Computed values

Cd₇HgTe₈ (space group P3m1, no. 156) was studied in TM (remark: doubtful: it includes the strain energy of another functional's geometry), where its enthalpy of formation equals -0.29 eV per atom. Within DFT (PBEsol), K2Na2SSe (space group P4mm) is found to have a Debye temperature from elastic constants of 257.4 K. Ta3NbRh4 (space group I4/mmm) was studied in r2SCAN meta-GGA, where its theoretical density equals 13.93 g/cm3, its mean NN distance equals 2.783 angstrom, its lattice parameter along the a axis equals 5.708 angstrom, its lattice constant c equals 7.666 angstrom and its average Nb-site bond length (12 nearest neighbors) equals 2.807 angstrom. Within HISS+SOC, SrW₂O₆ (space group C2/m, no. 12) (-1.5% biaxial strain in (001), no Poisson relaxation) (remark: without LO-TO splitting) is found to have a highest phonon wavenumber at q = 0 (without LO–TO splitting) of 836 cm⁻¹. Within HSE06 hybrid DFT, SrRhGe₃ (space group I4mm, no. 107) is found to have an enthalpy of formation of -0.64 eV per atom. Mg4SSeTe2 (space group Cm) was studied in r2SCAN meta-GGA (remark: doubtful), where its hole conductivity effective mass (directional harmonic mean) equals 0.485 m0. D019 Fe₃Sn (+1% [11̄00] uniaxial strain, lateral dimensions fixed) was studied in r2SCAN meta-GGA, where its mean NN distance equals 2.546 angstrom, its shortest Sn nearest-neighbour distance equals 2.746 angstrom and its longest center-to-vertex distance in the Sn coordination polyhedron equals 2.792 angstrom. Within HISS, AlGa₃CO₄ (space group Cc, no. 9) is found to have a calculated VBM–CBM gap of 5.24 eV. Within GW (G0W0 from r2SCAN), SbInF6 (space group R-3) (on the lattice of SbRhF6) is found to have a calculated direct band gap of 5.917 eV. In₃AlAsSb₃ (space group P3m1, no. 156) was studied in WC, where its DOS within ~0.2 eV of EF equals 0.039 states/eV per atom. Within DFT (PBEsol), MgCdZn₂Te₄ (space group P4̄2m, no. 111) (remark: without LO-TO splitting) is found to have a highest phonon wavenumber at q = 0 (without LO–TO splitting) of 265 cm⁻¹. Within AM05, SrNiH₆ (space group R3̄m, no. 166) is found to have a calculated VBM–CBM gap of 1.82 eV. In5N2AsSb2 (space group R3m) was studied in HISS, where its mean atomic volume equals 24.5 A^3/atom. Within r2SCAN meta-GGA, MoVSi2 (space group P2/m) (on the lattice of TiVSi2) is found to have a mean NN distance of 2.521 angstrom and an average Mo-site bond length (12 nearest neighbors) of 2.726 angstrom. Within r2SCAN meta-GGA, TiNbRu2 (space group P4/mmm) (+3.6% shear strain between [100] and [001]) is found to have a DOS within ~0.2 eV of EF of 0.947 states/eV per atom, a mean Fermi speed of 3.336 10⁵ m/s, a strain energy per atom of 5.415 meV/atom and a shearing stress of 3.125 GPa. V3S2 (space group I4/mmm) (at 3 GPa) was studied in r2SCAN+D3(BJ) (remark: without LO-TO splitting), where its highest phonon wavenumber at q = 0 (without LO–TO splitting) equals 421 cm⁻¹.